First-principles data

Cs2AgNbSe4 in I-4
functional: r²SCAN+rVV10
theoretical E<sub>gap</sub>: 1.27 eV

Fe3 Li5 O8 in P1, no. 1
functional: r²SCAN+U
net magnetic moment μ: 0.19 μB/atom

Au1 Hg2 I1 Te2 in C2, no. 5
functional: r²SCAN+rVV10
density: 6.81 g/cm³
energy relative to competing phases: 122 meV per atom
cohesive energy E<sub>c</sub>: 2.05 eV/atom

As1 Fe1 Mn3 Si1 in Pmm2, no. 25
functional: r²SCAN
net magnetic moment μ: 0.89 μB/atom

As3 B1 Ru6 Sr1 in P-6m2, no. 187
functional: GGA-PBE
theoretical E<sub>gap</sub>: 0.00 eV

AgBa2O2Cl in R-3m
functional: GGA-PBE
enthalpy of formation: -2.07 eV/atom

Li2 S4 Si1 Zn1 in I-4, no. 82
functional: HSE
theoretical E<sub>gap</sub>: 4.45 eV
experimental value: Li2 S4 Si1 Zn1 (orthorhombic): band gap = 3.9 eV

BaAl2Te4 in P4/nbm
functional: r²SCANh
net magnetic moment μ: 0.00 μB/atom

Ta1 Tc1 Te4 in Pmmn, no. 59
functional: HSE
theoretical minimum direct band gap: 1.20 eV

I-Cu2MoS4 in I-42m
functional: r²SCAN+rVV10
net magnetic moment μ: 0.00 μB/atom

Al1 Eu1 Li2 O4 in I-42m, no. 121
functional: r²SCAN
volume: 10.5 Å³/atom

Os5 Pd1 Re4 in Amm2, no. 38
functional: r²SCAN
volume: 14.3 Å³/atom

SO3 in Cc
functional: r²SCAN+rVV10
enthalpy of formation: -1.15 eV/atom
experimental value: SO3 (monoclinic α): formation enthalpy = -455 kJ/mol (298 K)

Lu<sub>2</sub>Mo<sub>3</sub>O<sub>12</sub> (lutetium molybdate) in C2/c, no. 15
functional: r²SCAN
density: 6.29 g/cm³
energy relative to competing phases: 8 meV per atom
cohesive energy E<sub>c</sub>: 6.20 eV/atom

Ba1 Sn2 Zn2 in P4/nmm, no. 129
functional: GGA-PBE
enthalpy of formation: -0.42 eV/atom

Ba1 K1 O6 W1 Y1 in F-43m, no. 216
functional: HSE
theoretical minimum direct band gap: 3.98 eV